DFT results

Q: What does PBE give for a neutral Al vacancy (site 2 of 2) in trigonal Al2BAs3 (P3m1, No. 156) (24 atoms per supercell)?
A: The mean outward shift of the defect site's first shell of neighbours is -0.208 Å and the largest shift of a host atom is 0.286 Å.

Q: What does rev-vdW-DF2 give for a neutral Te vacancy in triclinic W2Se3Te (P-1, No. 2) (24 atoms per supercell)?
A: The mean outward shift of the defect site's first shell of neighbours is -0.113 Å and the largest shift of a host atom is 0.153 Å.